Calculated properties

Calculations on Ca on Hf's site next to Nb on Hf's site in monoclinic HfO2 in P21/c (charge 0, spin 1/2, about C1 symmetry, nucleus: Hf with 7 O at 2.04 to 2.20 Å, 2.09 Å from the atom with the most spin) with r2SCAN on HSE06 geometries (remark: this charge is never the stable one) yield a net spin on the atom (in its Voronoi cell) of -0.018 electrons.
With r2SCAN on HSE06 geometries, we obtain for vanadium (V, which isn't a vacancy) on Si's site next to interstitial C in 4H-SiC in P63mc (4H polytype, charge +1, spin 1, on the quasi-cubic site of Si, about C3v symmetry, nucleus: C with 1 C at 1.32 Å and 3 Si at 1.92 Å, 3.07 Å from the atom with the most spin) (remark: the ground state is unsure) a net spin on the atom (in its Voronoi cell) of 0.091 electrons.